Cd$_2$HgS$_2$Te in P3m1; DFT (PBEsol); Voigt–Reuss–Hill shear modulus 14.64 GPa; E$_{Hill}$ 40.13 GPa; elastic modulus C$_{11}$ 75.96 GPa; elastic modulus C$_{12}$ 41.46 GPa; elastic modulus C$_{13}$ 36.65 GPa; elastic modulus C$_{33}$ 84.80 GPa
LaNiSiN in P4/nmm; SevenNet-l3i5 (machine-learned potential); Voigt–Reuss–Hill shear modulus 41.57 GPa; E$_{Hill}$ 113.3 GPa; elastic modulus C$_{11}$ 171.4 GPa; elastic modulus C$_{12}$ 96.35 GPa; elastic modulus C$_{13}$ 119.2 GPa; elastic modulus C$_{33}$ 264.5 GPa
YIn$_2$Al in P4/mmm; HSE06 hybrid DFT; Voigt–Reuss–Hill shear modulus 36.97 GPa; E$_{Hill}$ 93.03 GPa; elastic modulus C$_{11}$ 118.2 GPa; elastic modulus C$_{12}$ 36.89 GPa; elastic modulus C$_{13}$ 39.58 GPa; elastic modulus C$_{33}$ 108.7 GPa
CuAu-ordered CuInS2 in P-4m2; PET-MAD-S 1.6+D3(BJ) (machine-learned potential); Voigt–Reuss–Hill shear modulus 22.94 GPa; E$_{Hill}$ 62.40 GPa; elastic modulus C$_{11}$ 120.8 GPa; elastic modulus C$_{12}$ 41.17 GPa; elastic modulus C$_{13}$ 64.44 GPa; elastic modulus C$_{33}$ 88.71 GPa
Cd$_3$ZnSe$_3$Te in P3m1; Stillinger-Weber (force field); Voigt–Reuss–Hill shear modulus 28.82 GPa; E$_{Hill}$ 73.40 GPa; elastic modulus C$_{11}$ 92.00 GPa; elastic modulus C$_{12}$ 34.97 GPa; elastic modulus C$_{13}$ 32.61 GPa; elastic modulus C$_{33}$ 101.6 GPa
Ta2MoPd in P4/mmm; PET-MAD-S 1.6 (machine-learned potential); Voigt–Reuss–Hill shear modulus 64.50 GPa; E$_{Hill}$ 174.4 GPa; elastic modulus C$_{11}$ 261.0 GPa; elastic modulus C$_{12}$ 186.3 GPa; elastic modulus C$_{13}$ 155.2 GPa; elastic modulus C$_{33}$ 256.1 GPa
Mg$_2$ZnCo$_2$O$_5$ in Imm2; MACE-MPA-0 (machine-learned potential); Voigt–Reuss–Hill shear modulus 45.51 GPa; E$_{Hill}$ 121.5 GPa; ν$_{VRH}$ 0.335; longitudinal wave velocity of the polycrystalline aggregate 6.607 km/s; S-wave velocity of the polycrystalline material 3.295 km/s; elastic-constant Debye temperature T$_D$ 476.1 K
Zr$_3$TiFe$_2$Al$_6$ in R3m; EAM (force field) (remark: doubtful: it relaxed to a cell whose proportions differ from the given one's by over 8%); Voigt–Reuss–Hill shear modulus 42.74 GPa; E$_{Hill}$ 114.7 GPa; highest Gamma-point phonon wavenumber of the calculated cell 430.5 cm⁻¹; E$_{mix}$ (ref. Zr$_2$FeAl$_3$ and Ti$_2$FeAl$_3$, both R-3m) -10.85 meV per atom; ν$_{VRH}$ 0.342; longitudinal wave velocity of the polycrystalline aggregate 6.022 km/s
BaSrSi in Pnma; PET-OMAD-S (machine-learned potential); Voigt–Reuss–Hill shear modulus 15.93 GPa; E$_{Hill}$ 39.96 GPa; ν$_{VRH}$ 0.254; longitudinal wave velocity of the polycrystalline aggregate 3.441 km/s; S-wave velocity of the polycrystalline material 1.976 km/s; elastic-constant Debye temperature T$_D$ 201.1 K
TaIr2Ga in P4/mmm; PET-OMat-S (machine-learned potential); Voigt–Reuss–Hill shear modulus 103.9 GPa; E$_{Hill}$ 272.6 GPa; elastic modulus C$_{11}$ 408.3 GPa; elastic modulus C$_{12}$ 154.2 GPa; elastic modulus C$_{13}$ 167.7 GPa; elastic modulus C$_{33}$ 374.1 GPa
Au$_4$SnGe$_3$As$_4$ in P1; SevenNet-l3i5 (machine-learned potential); Voigt–Reuss–Hill shear modulus 13.55 GPa; E$_{Hill}$ 37.00 GPa; highest Gamma-point phonon wavenumber of the calculated cell 237.1 cm⁻¹; E$_{mix}$ (ref. AuSnAs and AuGeAs, both C2) 3.970 meV per atom; ν$_{VRH}$ 0.366; longitudinal wave velocity of the polycrystalline aggregate 2.780 km/s
BaSrMgAs$_2$ in Cm; MACE-MPA-0 (machine-learned potential); Voigt–Reuss–Hill shear modulus 20.57 GPa; E$_{Hill}$ 51.93 GPa; highest Gamma-point phonon wavenumber of the calculated cell 242.0 cm⁻¹; E$_{mix}$ (ref. Ba$_2$MgAs$_2$ and Sr$_2$MgAs$_2$, both Cmc21) 8.885 meV per atom; ν$_{VRH}$ 0.263; longitudinal wave velocity of the polycrystalline aggregate 3.874 km/s
Y3MgPt4Sb4 in P-43m; PET-OMAD-S (machine-learned potential); Voigt–Reuss–Hill shear modulus 46.42 GPa; E$_{Hill}$ 121.0 GPa; highest Gamma-point phonon wavenumber of the calculated cell 219.8 cm⁻¹; E$_{mix}$ (ref. MgPtSb and YPtSb, both F-43m) 23.44 meV per atom; ν$_{VRH}$ 0.303; longitudinal wave velocity of the polycrystalline aggregate 4.156 km/s
AgGaGeO$_4$ in I-4; PET-OMAD-S (machine-learned potential); Voigt–Reuss–Hill shear modulus 20.65 GPa; E$_{Hill}$ 56.53 GPa; elastic modulus C$_{11}$ 103.4 GPa; elastic modulus C$_{12}$ 57.64 GPa; elastic modulus C$_{13}$ 63.05 GPa; elastic modulus C$_{33}$ 78.68 GPa
BaSrAlNbO$_6$ in F-43m; DFT-LDA; Voigt–Reuss–Hill shear modulus 117.4 GPa; E$_{Hill}$ 292.4 GPa; highest Gamma-point phonon wavenumber of the calculated cell 810.6 cm⁻¹; ν$_{VRH}$ 0.245; longitudinal wave velocity of the polycrystalline aggregate 7.490 km/s; S-wave velocity of the polycrystalline material 4.352 km/s
Ba$_3$SrO$_3$ in R3m; MACE-MPA-0+D3(BJ) (machine-learned potential); Voigt–Reuss–Hill shear modulus 9.26 GPa; E$_{Hill}$ 24.93 GPa; highest Gamma-point phonon wavenumber of the calculated cell 335.4 cm⁻¹; E$_{mix}$ (ref. Ba$_4$O$_3$ and Sr$_4$O$_3$, both P-43m) 0.869 meV per atom; ν$_{VRH}$ 0.346; longitudinal wave velocity of the polycrystalline aggregate 3.029 km/s
Mg$_2$AlBiO$_6$ in R3; DFT (PBEsol); Voigt–Reuss–Hill shear modulus 83.43 GPa; E$_{Hill}$ 210.7 GPa; elastic modulus C$_{11}$ 293.6 GPa; elastic modulus C$_{12}$ 114.8 GPa; elastic modulus C$_{13}$ 74.91 GPa
InAsO$_4$ in I4$_1$/a; DFT (PBEsol); Voigt–Reuss–Hill shear modulus 51.22 GPa; E$_{Hill}$ 138.7 GPa; elastic modulus C$_{11}$ 295.9 GPa; elastic modulus C$_{12}$ 142.0 GPa; elastic modulus C$_{13}$ 111.8 GPa
Mg2SiGeSe6 in R3; SevenNet-0 (machine-learned potential); Voigt–Reuss–Hill shear modulus 13.58 GPa; E$_{Hill}$ 37.93 GPa; highest Gamma-point phonon wavenumber of the calculated cell 303.3 cm⁻¹; E$_{mix}$ (ref. MgGeSe$_3$ and MgSiSe$_3$, both R-3) 1.928 meV per atom; ν$_{VRH}$ 0.396; longitudinal wave velocity of the polycrystalline aggregate 4.138 km/s
Ag2HgSnS3Se in Cm; DFT (PBEsol); Voigt–Reuss–Hill shear modulus 14.79 GPa; E$_{Hill}$ 40.90 GPa; ν$_{VRH}$ 0.383; longitudinal wave velocity of the polycrystalline aggregate 3.614 km/s; S-wave velocity of the polycrystalline material 1.574 km/s; elastic-constant Debye temperature T$_D$ 181.7 K
K$_2$RbBiF$_6$ in R3; SevenNet-l3i5 (machine-learned potential); Voigt–Reuss–Hill shear modulus 10.83 GPa; E$_{Hill}$ 28.53 GPa; elastic modulus C$_{11}$ 46.00 GPa; elastic modulus C$_{12}$ 24.41 GPa; elastic modulus C$_{13}$ 17.97 GPa; elastic modulus C$_{33}$ 30.05 GPa
WNbSi in Pmmn; PET-MAD-S 1.6 (machine-learned potential) (remark: doubtful: it relaxed to a cell whose proportions differ from the given one's by over 8%); Voigt–Reuss–Hill shear modulus 107.0 GPa; E$_{Hill}$ 276.0 GPa; ν$_{VRH}$ 0.290; longitudinal wave velocity of the polycrystalline aggregate 5.790 km/s; S-wave velocity of the polycrystalline material 3.148 km/s; elastic-constant Debye temperature T$_D$ 418.1 K
EuGe2-type BaSi$_2$; PET-OMAD-S (machine-learned potential); Voigt–Reuss–Hill shear modulus 33.72 GPa; E$_{Hill}$ 83.19 GPa; elastic modulus C$_{11}$ 106.2 GPa; elastic modulus C$_{12}$ 36.07 GPa; elastic modulus C$_{13}$ 32.98 GPa; elastic modulus C$_{33}$ 65.39 GPa
TaRhPdAg in Pmmm; PET-MAD-S 1.6 (machine-learned potential); Voigt–Reuss–Hill shear modulus 60.18 GPa; E$_{Hill}$ 162.2 GPa; ν$_{VRH}$ 0.347; longitudinal wave velocity of the polycrystalline aggregate 4.409 km/s; S-wave velocity of the polycrystalline material 2.133 km/s; elastic-constant Debye temperature T$_D$ 285.4 K